Calculated properties

MnCoPtNi [Pmmm], biaxially strained by -0.75% in the (001) plane by HSE06 -> wavenumber of the lowest-lying optical phonon at the Brillouin zone centre (negative if imaginary) 149.2 cm⁻¹
Mg3V2O8 [Cmce], +1.5% biaxial strain in the (100) plane, other dimensions held by r2SCAN -> wavenumber of the lowest-lying optical phonon at the Brillouin zone centre (negative if imaginary) 144.3 cm⁻¹, mean high-frequency relative permittivity 3.529, n$_{∞}$ (orientational average) 1.879
ordered Sn$_{0.0625}$Ge$_{0.75}$Si$_{0.1875}$ [P3m1] by PBEsol -> wavenumber of the lowest-lying optical phonon at the Brillouin zone centre (negative if imaginary) 31.41 cm⁻¹
TiNb$_{2}$WN$_{4}$ [Pmm2] by PBEsol -> wavenumber of the lowest-lying optical phonon at the Brillouin zone centre (negative if imaginary) 159.9 cm⁻¹, electron-phonon coupling constant λ 0.182, mean free path of electrons at room temperature 12.37 nm
BeCu$_{2}$PbSe$_{4}$ [I$\bar{4}$2m] by PET-OMAD-S (machine-learned potential) -> wavenumber of the lowest-lying optical phonon at the Brillouin zone centre (negative if imaginary) 58.20 cm⁻¹
BaTiN2 [P4/nmm] by r2SCAN -> wavenumber of the lowest-lying optical phonon at the Brillouin zone centre (negative if imaginary) 80.84 cm⁻¹, average lattice thermal conductivity at room temperature 9.521 W/mK, lattice contribution to the thermal conductivity normal to the c axis at room temperature 10.83 W/mK, c-axis lattice thermal conductivity at room temperature 6.901 W/mK, average lattice thermal conductivity of the isotopically pure crystal at room temperature 9.591 W/mK
ZrMoS$_{4}$ [Cm] by HSE06+D3(BJ) -> wavenumber of the lowest-lying optical phonon at the Brillouin zone centre (negative if imaginary) 113.4 cm⁻¹
tricarbon disulfide [Cmce] by HSE06+D3 -> wavenumber of the lowest-lying optical phonon at the Brillouin zone centre (negative if imaginary) 20.51 cm⁻¹